Calculated properties

monoclinic Ge4Pd2Sc3 in C2/m, neutral Pd vacancy (V_{Pd}), 27-atom cell by PBEsol => mean density of states in a window of roughly ±0.4 eV centred on EF 0.457 states/eV per atom
orthorhombic CGe3Si3Sn in Pmm2, Al-on-Si substitution (Al_{Si}) (next to 2 C), 16.7% Al by LDA => mean density of states in a window of roughly ±0.4 eV centred on EF 0.163 states/eV per atom
Ca2Ir4Ga3Sn in P-4m2 by TASK => mean density of states in a window of roughly ±0.4 eV centred on EF 0.356 states/eV per atom
orthorhombic La3Sb4Y in Cmmm by WC => mean density of states in a window of roughly ±0.4 eV centred on EF 0.190 states/eV per atom
SrMg4Pd2 in P42/mnm, neutral Pd vacancy, 28-atom cell by SG4 => mean density of states in a window of roughly ±0.4 eV centred on EF 0.451 states/eV per atom
hexagonal Cr3Hf2Ir in P6_3/mmc by HISS => mean density of states in a window of roughly ±0.4 eV centred on EF 0.640 states/eV per atom
tetragonal AgRh4Sb3Sr2 in P-4m2, Pd-on-Rh substitution (Pd_{Rh}) (site 1 of 3), 1 in 16 by optB88-vdW => mean density of states in a window of roughly ±0.4 eV centred on EF 0.686 states/eV per atom
orthorhombic InSb2Zr in Amm2 by MS-PBEl => mean density of states in a window of roughly ±0.4 eV centred on EF 0.351 states/eV per atom